First-principles data

ordered Ta$_{0.5}$Nb$_{0.5}$Ru$_{3}$ in P4/mmm, neutral vacant niobium site, 32 atoms/cell; PBEsol; D(E) averaged from about 0.4 eV below to about 0.4 eV above E$_{F}$ 1.172 states/eV per atom
L12 yttrium trialuminide, lead dopant on an aluminum site, on 1 of 24 sublattice sites; PBE; D(E) averaged from about 0.4 eV below to about 0.4 eV above E$_{F}$ 0.348 states/eV per atom